| compound | symmetry | system | method | remark | result |
|---|---|---|---|---|---|
| InZr3Bi5 | P6/mmm | - | r2SCAN meta-GGA | - | density 8.228 g/cm³; mean distance to the nearest neighbour 3.187 Å; lattice constant a 6.065 Å; lattice constant c 9.081 Å; mean distance from the Zr site to its 10 nearest neighbours 3.075 Å |
| La2Mo2C3 | C2/m | -1.5% equibiaxial strain in (100) | r2SCAN meta-GGA | doubtful: the average over energy may be far from the value at the Fermi level itself, and can even change the other way | density of states within about 0.2 eV of the Fermi level 0.396 states/eV per atom |
| Sc2ZrPd | P4/mmm | - | PET-OMAD-S (machine-learned potential) | - | energy of formation -0.45 eV per atom |
| MgSn | Pm-3m | - | PBEsol+U | doubtful | mean Fermi velocity 13.09 10⁵ m/s |
| KAgCl3 | R-3c | - | PET-OMat-S (machine-learned potential) | without LO-TO splitting | top optical phonon 241 cm⁻¹ |
| Rh4AgCu | Amm2 | - | r2SCAN+rVV10 | doubtful: it includes the strain energy of another functional's geometry | energy of formation 0.23 eV per atom |
| BaPbF6 | R-3 | - | HSE06 hybrid DFT | - | calculated smallest direct gap 5.361 eV |
| SnMoSSe3 | Pm | - | rVV10 | - | energy of formation -0.36 eV per atom |
| Pd8Sn2Bi | C2/m | under uniaxial strain of +1.6% in the [100] direction | r2SCAN+SOC | - | density of states within about 0.4 eV of the Fermi level 0.427 states/eV per atom |
| Ni12AlAgCu2 | P-1 | +3% equibiaxial strain in (010) | DFT (PBEsol) | - | net moment 0.30 μB per atom |
| AgGa3As2Te2 | P-4m2 | - | r2SCAN meta-GGA | - | density 5.652 g/cm³; mean distance to the nearest neighbour 2.554 Å; lattice constant a 4.140 Å; lattice constant c 12.38 Å; mean distance from the Ga site to its 4 nearest neighbours 2.532 Å |
| YIrInGa4 | P4/mmm | - | r2SCAN meta-GGA | - | density of states within about 0.2 eV of the Fermi level 0.262 states/eV per atom |
| Zn2GaAl | C2/m | - | DFT (PBEsol) | - | lowest optical phonon at the zone centre (negative if imaginary) 72.74 cm⁻¹ |
| Pd4Ge | P4/nbm | - | DFT (PBEsol) | doubtful | density of states within about 0.2 eV of the Fermi level 0.488 states/eV per atom |
| Cd3Pb3Se2Te4 | Cm | - | MACE-MPA-0 (machine-learned potential) | - | volume 36.2 Å³ per atom |
| BaGa2Se4 | Cccm | - | DFT-LDA | - | mean electron mass 0.37 electron masses |
| K2InBiI6 | R3 | - | r2SCAN meta-GGA | - | bulk modulus 13 GPa |
| ordered Ta0.25Nb0.75Ni2Cu | Fmm2 | 10 GPa | r2SCAN meta-GGA | - | volume 11.9 Å³ per atom |
| ordered In0.8Al0.1Ga0.1As | Cm | under uniaxial strain of +2% in the [010] direction | DFT (PBEsol) | - | volume 27.3 Å³ per atom |
| Ni3Au2AgBi2 | Amm2 | same cell size and shape as Ni3Au2AgSn2 | r2SCAN meta-GGA | - | mean distance to the nearest neighbour 2.712 Å; mean distance from the Bi site to its 12 nearest neighbours 2.849 Å |
| ordered GaTe0.5Se0.5 | P-3m1 | - | vdW-DF-cx | - | volume 27.6 Å³ per atom |
| NiTeMoO6 | P21212 | - | HSE06 hybrid DFT | not the ground state | net moment 0.22 μB per atom |
| In2Al5Sb6As | R3m | -4.5% biaxial strain in the (0001) plane | PBEsol0 | - | calculated band gap 1.32 eV |
| Pt7Ni5 | Pmm2 | - | HSE06 hybrid DFT | - | calculated band gap 0.00 eV |
| HfGeO4 | I-4m2 | - | DFT (PBEsol) | - | static permittivity 12.6 |
| BeAu2F4 | I-42m | same cell size and shape as BeAg2F4 | SCAN | - | calculated band gap 0.00 eV |
| Au2Pd2SnBi | Cmcm | - | PET-OMat-S (machine-learned potential) | - | bulk modulus 90 GPa |
| TiW3S6Se2 | R-3m | - | PET-OMAD-S (machine-learned potential) | - | lowest optical phonon at the zone centre (negative if imaginary) -138.8 cm⁻¹ |
| ordered In0.6Ga0.4As0.2Sb0.8 | R3m | +1% equibiaxial strain in (0001) | DFT (PBEsol) | - | density of states within about 0.2 eV of the Fermi level 0.048 states/eV per atom; energy relative to the unstrained cell 1.757 meV/atom; mean in-plane stress, positive in tension 0.940 GPa |
| BeCd5O6 | P3m1 | - | HSE06 hybrid DFT | - | calculated band gap 1.32 eV |
| H4CoO2F2 | C2/m | - | HSE06 hybrid DFT | - | largest spin moment on one atom 2.598 μB |
| CuRhF6 | P-31c | - | r2SCAN meta-GGA | - | energy of formation -1.78 eV per atom |